First-principles data

crystal & system & functional & remark & thermochemical threshold energy at 0 K [eV] \\
\hline
gas-phase dissociative electron attachment e⁻ + SnMe3(SiCl3) → SnMe3 + SiCl3⁻ & - & B2GP-PLYP-D3(BJ)//ωB97X-D3(BJ) & not checked against measurements & 0.23 \\
reaction AgCl(PH₃)(g) + e⁻ → AgCl⁻(g) + PH₃(g) & - & r2SCAN-D4//ωB97X-D3(BJ) & not checked against measurements & -0.16 \\
the gas-phase dissociative electron attachment e⁻ + YCl2(NHMe) → YCl2 + NHMe⁻ & - & ωB97M-V//ωB97X-D3(BJ) & not checked against measurements & 3.65 \\
gas-phase dissociative electron attachment e⁻ + AlEt2Cl → AlEt2⁻ + Cl & - & PBE0-D3(BJ)//ωB97X-D3(BJ) & not checked against measurements & 4.27 \\
gas-phase dissociative ionization e⁻ + AlH(iPr) → Al(iPr)⁺ + H + 2 e⁻ & - & B2GP-PLYP-D3(BJ)//ωB97X-D3(BJ) & not checked against measurements & 9.10 \\
dissociative electron attachment to gas-phase ReO₃Cl yielding O⁻ and ReO₂Cl & - & B2GP-PLYP-D3(BJ)//ωB97X-D3(BJ) & not checked against measurements & 4.78 \\
dissociative electron attachment to gas-phase AlBrI₂ yielding AlBrI⁻ + I & - & CCSD(T)//ωB97X-D3(BJ) & not checked against measurements & 0.76 \\
electron-induced heterolytic cleavage SiH₃F → SiH₃⁺ + F⁻ in the gas phase & - & CCSD(T)//ωB97X-D3(BJ) & not checked against measurements & 11.20 \\
gas-phase dissociative electron attachment e⁻ + InMe(NMe3) → In(NMe3)⁻ + CH3 & - & PBE0-D3(BJ)//ωB97X-D3(BJ) & not checked against measurements & 2.05 \\
dissociative ionization of gaseous ReO₂H into Re(O)H + O⁺ + 2 e⁻ by electron impact & - & B2GP-PLYP-D3(BJ)//ωB97X-D3(BJ) & not checked against measurements; a ground state's spin is unsure & 20.55 \\
gas-phase dissociative ionization e⁻ + BMe2(NMe2) → BMe2⁺ + NMe2 + 2 e⁻ & - & r2SCAN-D4//ωB97X-D3(BJ) & not checked against measurements & 10.98 \\
dissociative electron attachment to gas-phase NbOCl₂ yielding NbOCl⁻ + Cl & - & CCSD(T)//ωB97X-D3(BJ) & not checked against measurements; some of this molecule's thresholds have a large triples correction & 3.19 \\
the gas-phase dissociative ionization e⁻ + toluene → C7H7 (SMILES Cc1[c]cccc1) + H⁺ + 2 e⁻ & - & r2SCAN-D4//ωB97X-D3(BJ) & - & 18.16 \\
e + IrH(PF₃)₄ → PF₃ + IrH(PF₃)₃+ + 2e (dissociative ionization, gas phase) & - & B2GP-PLYP-D3(BJ)//ωB97X-D3(BJ) & not checked against measurements & 10.52 \\
GaH⁺ + NH₂⁻ channel in the electron-impact ion-pair dissociation of gas-phase GaH(NH₂) & - & ωB97M-V//ωB97X-D3(BJ) & not checked against measurements & 9.89 \\
dissociative ionization of gaseous SiHFBr₂ into SiHFBr + Br⁺ + 2 e⁻ by electron impact & - & PBE0-D3(BJ)//ωB97X-D3(BJ) & not checked against measurements & 15.73 \\
the gas-phase dissociative electron attachment e⁻ + GaMe(iPr) → GaMe + iPr⁻ & - & r2SCAN-D4//ωB97X-D3(BJ) & not checked against measurements & 1.43 \\
gas-phase dissociative electron attachment e⁻ + Mg(OH)(OEt) → Mg(OEt) + OH⁻ & - & CCSD(T)//ωB97X-D3(BJ) & not checked against measurements & 2.93 \\
NbF(g) + e⁻ → Nb⁻(g) + F(g) & - & B2GP-PLYP-D3(BJ)//ωB97X-D3(BJ) & not checked against measurements; an atom's spin-orbit lowering may be too small & 5.21 \\
reaction TaO(NH₂)(g) + e⁻ → TaO⁻(g) + NH₂(g) & - & PBE0-D3(BJ)//ωB97X-D3(BJ) & not checked against measurements & 3.17 \\
the gas-phase dissociative ionization e⁻ + HfCpCl2 → HfCl2 + Cp⁺ + 2 e⁻ & - & PBE0-D3(BJ)//ωB97X-D3(BJ) & not checked against measurements & 12.93 \\
the gas-phase ion-pair formation e⁻ + Ru(NH2)3 → Ru(NH2)2⁺ + NH2⁻ + e⁻ & - & PBE0-D3(BJ)//ωB97X-D3(BJ) & not checked against measurements & 10.02 \\
process e⁻ + CF₃CF=CHF → CF₃CFCF⁻ + H (DEA, gas phase) & parent molecule: (Z)-1,2,3,3,3-pentafluoropropene & CCSD(T)//ωB97X-D3(BJ) & not checked against measurements & 2.18 \\
electron-induced heterolytic cleavage CHF₂CF₂ → C₂HF₃⁺ + F⁻ in the gas phase & parent molecule: 1,1,2,2-tetrafluoroethyl radical & B2GP-PLYP-D3(BJ)//ωB97X-D3(BJ) & not checked against measurements & 9.08 \\